Simulation summary

Sr2AgSF3 [P4/nmm] | r²SCAN | magnetic moment: 0.0 μB/atom
Ba8ScHf3Ta4O24 [#221] | r²SCAN | magnetic moment: 0.0 μB/atom
Mg2RuBr6 [#162] | r²SCAN | magnetic moment: 0.0 μB/atom
RbNaNi2RhPtAl2Si2 [#25] | r2SCAN+rVV10 | magnetic moment: 0.0 μB/atom
MgGaAlO4 [#91] | r²SCAN | magnetic moment: 0.0 μB/atom
Sr3Ta2O8 [C2/c] | HSE06 | magnetic moment: 0.0 μB/atom
Ba3Y2Si3O12 [#230] | r²SCAN | magnetic moment: 0.0 μB/atom
Rb2HfSI4 [P4/mmm] | r2SCAN+rVV10 | magnetic moment: 0.0 μB/atom
Ac2Si2S7 [#14] | r²SCAN | magnetic moment: 0.0 μB/atom
Ca4As2Se [#122] | r²SCAN | magnetic moment: 0.0 μB/atom
SnGe8 [#147] | r2SCAN+rVV10 | magnetic moment: 0.0 μB/atom
OsPt3Sb3As3Te2 [#146] | r2SCAN+rVV10 | magnetic moment: 0.0 μB/atom
Hf8Cd2Al2N5 [#156] | r²SCAN | magnetic moment: 0.0 μB/atom
AgAl4 [#166] | r²SCAN | magnetic moment: 0.0 μB/atom
Sc2Mg2Ag [#139] | r2SCAN+rVV10 | magnetic moment: 0.0 μB/atom
MgHg4SeS4 [#82] | r²SCAN | magnetic moment: 0.0 μB/atom
Cu8ZnSi [#139] | r²SCAN | magnetic moment: 0.0 μB/atom
Rb2MgSnS4 [#121] | r2SCAN+rVV10 | magnetic moment: 0.0 μB/atom
Au [R-3c] | r2SCAN+rVV10 | magnetic moment: 0.0 μB/atom
MgIn5 [#140] | r2SCAN+rVV10 | magnetic moment: 0.0 μB/atom
GeSi4Cl2 [#164] | r2SCAN+D4 | magnetic moment: 0.0 μB/atom
Hf6Ge7Se7 [#129] | r2SCAN+rVV10 | magnetic moment: 0.0 μB/atom
LaIrSi3 [#107] | r²SCAN | magnetic moment: 0.0 μB/atom
LiNbF6 [#163] | optB86b-vdW | magnetic moment: 0.0 μB/atom